Computed values

When the (0 1 0) surface plane of SrLaCuSe3 in P21/m, #11 (thickness t = 4.1 Å) is calculated with HSE06 hybrid DFT, the electron affinity is 2.8 eV.
When Cs4KCuBi2 in R-3m, #166 is calculated with r²SCANh, the calculated band gap is 0.9 eV.
When Rb2NaNbOF5 in I4mm is calculated with HSEsol (remark: doubtful: the average over energy may be far from the value at the Fermi level itself, and can even change the other way), the density of states N(E) averaged over approximately E_F ± 0.4 eV is 0.277 states/eV per atom.
When Mo substituting for V in MnBiVO5 in P-1 (1 in 4) is calculated with HSE06 hybrid DFT, the a is 5.411 Å, the lattice parameter b is 7.015 Å, the unit cell dimension c is 7.025 Å, the mean dopant-site bond length (CN = 4) is 1.821 Å and the change in cell volume per atom is 0.988 %.
We ran r²SCAN-L on PtBiSe in P213, #198 and found that its density of states N(E) averaged over approximately E_F ± 0.4 eV is 0.429 states/eV per atom.
We ran GAM on Ge replacing Sb in LaAgSb in P63/mmc, #194 (1/12 substitution) (remark: doubtful: it relaxed to a cell whose proportions differ from the given one's by over 8%) and found that its ΔE_sub is 0.5 eV.
When a neutral Ru vacancy in BaRuIn3 in Pm-3m (40-atom cell) is calculated with HSE12s, the density of states N(E) averaged over approximately E_F ± 0.4 eV is 0.425 states/eV per atom.
When Na replacing Ca in CaIn2Ge2 in P-3m1, #164 (1/6 substitution) is calculated with r2SCAN meta-GGA (remark: doubtful: the k-mesh, or the interpolation on it, may be too coarse), the density of states N(E) averaged over approximately E_F ± 0.4 eV is 0.148 states/eV per atom.